Computed values

We ran HSE06 with spin–orbit coupling on the AlxGa1−xAs (x = 0.75)/AlAs interface, strained to GaAs (001) and found that its conduction band lineup (second layer measured from the first layer) is -0.142 eV, its valence band lineup (first layer measured from the second layer) is 0.153 eV, its theoretical bandgap of the first layer is 1.96 eV and its theoretical bandgap of the second layer is 1.97 eV.

When the AlxGa1−xSb (x = 0.5625)/In0.8125Al0.1875As0.6875Sb0.3125 interface, strained to Al0.5625Ga0.4375Sb (001) is calculated with HSE06 with spin–orbit coupling, the conduction band lineup (second layer measured from the first layer) is -0.977 eV, the valence band lineup (first layer measured from the second layer) is 0.157 eV, the theoretical bandgap of the first layer is 1.24 eV and the theoretical bandgap of the second layer is 0.419 eV.

We ran a dielectric-dependent hybrid with spin–orbit coupling on the CaHfO3/Ba0.5Ca0.5Sn0.75Ti0.25O3 interface, strained to SrTiO3 (001) (remark: this method failed a lab check: barrier for electrons) and found that its conduction band lineup (second layer measured from the first layer) is -1.67 eV.

We ran HSE06 with spin–orbit coupling on the In0.1875Al0.625Ga0.1875N/AlxGa1−xN (x = 0.625) interface, strained to Al0.625Ga0.375N (0001) and found that its conduction band lineup (second layer measured from the first layer) is 0.652 eV, its theoretical bandgap of the first layer is 3.69 eV and its theoretical bandgap of the second layer is 4.61 eV.